Calculated properties

Formula & Symmetry & Theory & Mean bond length at the Sr site for 4-fold coordination [Å] \\
\hline
BaSrF2Cl2 & Imma & PBE & 2.509 \\